Calculated properties

HSE12s predicts that Ti₂FeN (P6₃/mmc) has a magnetic moment of 0.31 μ_B/atom.

TASK gives Rh4Fe (R-3m) (remark: doubtful: the run may have ended in a false, metastable or unconverged electronic or spin state) a magnetic moment of 0.71 μ_B/atom.

DFT-HSE06 predicts that MnBeSe₂ (P4̄m2) (parallel spins) has a magnetic moment of 1.25 μ_B/atom.

WC gives Co₈Fe₄SnSi₃ (Pm3̄m) a magnetic moment of 1.32 μ_B/atom.

DFT-r2SCAN predicts that Co₇Ir (P6̄m2) has a magnetic moment of 1.64 μ_B/atom.

DFT-PBEsol gives Ga2CrTeO8 (Cmmm) (remark: doubtful: the cell isn't fully relaxed) a magnetic moment of 0.14 μ_B/atom.

DFT-r2SCAN gives Co₄Al₃Ge (Pmmm) (under uniaxial strain of -3% in the [001] direction, other dimensions fixed) a magnetic moment of 0.21 μ_B/atom.

DFT-HSE06 predicts that LiLa2RuO6 (C2/m) has a magnetic moment of 0.30 μ_B/atom.

DFT-PBEsol predicts that MnGaGe (P4/nmm) ((001) biaxial strain, ε = +1.2%) has a magnetic moment of 0.56 μ_B/atom. As measured, unstrained MnGaGe (Cu2Sb type, P4/nmm) has a saturation moment per atom of 0.553 μB.

DFT-PBEsol predicts that Ni6ZnGe (P-6m2) (on the lattice of Ni6ZnSn) has a magnetic moment of 0.14 μ_B/atom.

TPSS gives MnRh₂Ga (I4/mmm) a magnetic moment of 1.04 μ_B/atom.

DFT-PBEsol gives NiGaF6 (R-3) (spins ferromagnetic) a magnetic moment of 0.12 μ_B/atom.

DFT-r2SCAN gives LaMn₂SiN (Cmcm) (ε_[100] = -0.75%, uniaxial) a magnetic moment of 0.00 μ_B/atom.

DFT-r2SCAN predicts that RuRhCo₆ (Pmm2) (under biaxial strain of +2% in the (001) plane, other dimensions fixed) has a magnetic moment of 1.47 μ_B/atom.

LDA (VWN) gives BiCrI₆ (C2) a magnetic moment of 0.38 μ_B/atom.

LDA (VWN) gives Fe2CrCSn (P4/mmm) (+2% biaxial strain in the (001) plane) a magnetic moment of 0.66 μ_B/atom.

DFT-HSE06 gives Pb₂Cu₂CoO₂S₂ (I4/mmm) a magnetic moment of 0.30 μ_B/atom.

DFT-PBEsol gives Ta₄V₂FeRu (P4/mmm) a magnetic moment of 0.03 μ_B/atom.

DFT-HSE06 predicts that AgMn2GaTe4 (I-42m) (on the lattice of AgCd2GaTe4) has a magnetic moment of 1.25 μ_B/atom.

DFT-PBEsol predicts that Ru₅Co₂Ni (R3̄m) has a magnetic moment of 0.31 μ_B/atom.

MS2 gives La₂RuScSe₆ (Fm3̄m) (P = 1 GPa) (remark: doubtful) a magnetic moment of 0.10 μ_B/atom.

PBEsol+SOC predicts that LuMn₂Ge₂ (I4/mmm) has a magnetic moment of 0.90 μ_B/atom.

HISS predicts that CsPrS2 (R-3m) has a magnetic moment of 0.50 μ_B/atom.

optPBE-vdW gives triclinic copper tungstate (P1̄) a magnetic moment of 0.17 μ_B/atom.